DFT results

Calculations on orthorhombic TaTi₂Ge₂Si₄ (C222, No. 21) with DFT-r2SCAN yield a resistivity ρ at 300 K of 14.3 micro-ohm cm.
Calculations on orthorhombic W₂VHf (Cmmm, No. 65) (using the NbVW₂ cell parameters) with DFT-r2SCAN yield a resistivity ρ at 300 K of 17.1 micro-ohm cm.
Calculations on orthorhombic Mo₂TiSb (Ama2, No. 40) with DFT-r2SCAN yield a resistivity ρ at 300 K of 40.6 micro-ohm cm.
With DFT-r2SCAN, we obtain for tetragonal Mo₂Ta (P4/mmm, No. 123) a resistivity ρ at 300 K of 4.7 micro-ohm cm.
With DFT-PBEsol, we obtain for rhombohedral VTa₂MoC₃ (R3m, No. 160) a resistivity ρ at 300 K of 54.9 micro-ohm cm.
With DFT-PBEsol, we obtain for cubic Sc₆Mg₂O (Fm3̄m, No. 225) a resistivity ρ at 300 K of 65.5 micro-ohm cm.
With DFT-PBEsol, we obtain for tetragonal SnGaIr₂Sr₂ (P4mm, No. 99) a resistivity ρ at 300 K of 51.3 micro-ohm cm.
Calculations on orthorhombic Zr₃MgN (Pmmm, No. 47) with DFT-r2SCAN yield a resistivity ρ at 300 K of 36.7 micro-ohm cm.
Calculations on AlV₂C MAX phase ((101̄0) plane strained biaxially by -0.5%) with DFT-PBEsol yield a resistivity ρ at 300 K of 15.7 micro-ohm cm. Experiment gives unstrained AlV2C (211 MAX phase, P63/mmc) a resistivity of 25 μΩ cm (300 K).
With DFT-r2SCAN, we obtain for HfWSi (Ima2) a resistivity ρ at 300 K of 44.5 micro-ohm cm.
With DFT-r2SCAN, we obtain for tetragonal Hf₄C₃N (P4/mmm, No. 123) a resistivity ρ at 300 K of 14.2 micro-ohm cm.
With DFT-PBEsol, we obtain for tetragonal AlGa₂Ta (I4̄m2, No. 119) a resistivity ρ at 300 K of 26.5 micro-ohm cm.
Calculations on SrScSb (P4/nmm) with DFT-PBEsol (remark: doubtful) yield a resistivity ρ at 300 K of 108.9 micro-ohm cm.
Calculations on tetragonal SnCuPdPt (I4̄m2, No. 119) with DFT-PBEsol yield a resistivity ρ at 300 K of 7.5 micro-ohm cm.
Calculations on tetragonal Pd₆MoMg (P4/mmm, No. 123) with DFT-PBEsol yield a resistivity ρ at 300 K of 37.6 micro-ohm cm.
Calculations on orthorhombic AlTa₂ (Fmmm, No. 69) (using the Mo₂Al cell parameters) with DFT-PBEsol yield a resistivity ρ at 300 K of 16.9 micro-ohm cm. In experiments on unstrained AlTa2 (P42/mnm), the resistivity is 462 μΩ cm.
With DFT-r2SCAN, we obtain for trigonal InNi₂AgSb (P3m1, No. 156) a resistivity ρ at 300 K of 12.1 micro-ohm cm.
With DFT-r2SCAN, we obtain for hexagonal AlNb₄GeC₂ (P6̄m2, No. 187) a resistivity ρ at 300 K of 19.8 micro-ohm cm.
With DFT-r2SCAN, we obtain for monoclinic Zr₄Ti₂N₃ (Cm, No. 8) (remark: doubtful) a resistivity ρ at 300 K of 96.9 micro-ohm cm.
With DFT-PBEsol, we obtain for orthorhombic Mo₂HfSi₆ (C222, No. 21) (remark: doubtful) a resistivity ρ at 300 K of 73.3 micro-ohm cm.
Calculations on cubic Ru₂NbZr (Fm3̄m, No. 225) with DFT-r2SCAN (remark: doubtful: two programs disagree under PBEsol) yield a resistivity ρ at 300 K of 39.7 micro-ohm cm.
Calculations on Lu3InN (Pm-3m) (on the lattice of Sc3InN) with DFT-r2SCAN yield a resistivity ρ at 300 K of 17.0 micro-ohm cm.
With DFT-PBEsol, we obtain for orthorhombic MoNb₂TiN₄ (Pmm2, No. 25) a resistivity ρ at 300 K of 24.0 micro-ohm cm.
Calculations on tetragonal ScCaAs (P4/nmm, No. 129) with DFT-r2SCAN (remark: doubtful) yield a resistivity ρ at 300 K of 79.2 micro-ohm cm.
With DFT-r2SCAN, we obtain for Ti4GaAlN2 (P-6m2) a resistivity ρ at 300 K of 22.6 micro-ohm cm.
With DFT-PBEsol, we obtain for tetragonal Au₃Nb₂Ta (P4/mmm, No. 123) a resistivity ρ at 300 K of 14.5 micro-ohm cm.
Calculations on cubic AlLa₃O (Pm3̄m, No. 221) with DFT-r2SCAN yield a resistivity ρ at 300 K of 22.9 micro-ohm cm.
Calculations on trigonal SnInZnMg (P3m1, No. 156) with DFT-r2SCAN yield a resistivity ρ at 300 K of 23.8 micro-ohm cm.
With DFT-r2SCAN, we obtain for hexagonal Ga₂Ni₄ZrLa (P6̄m2, No. 187) a resistivity ρ at 300 K of 40.5 micro-ohm cm.
With DFT-PBEsol, we obtain for tetragonal YTe (P4/nmm, No. 129) (using the ScTe cell parameters) a resistivity ρ at 300 K of 18.1 micro-ohm cm.
Calculations on rhombohedral TiP (R3m, No. 160) with DFT-r2SCAN (remark: doubtful) yield a resistivity ρ at 300 K of 36.9 micro-ohm cm.
With DFT-PBEsol, we obtain for rhombohedral GaHf₂C (R3̄m, No. 166) (using the Ti₂GaC cell parameters) a resistivity ρ at 300 K of 13.1 micro-ohm cm.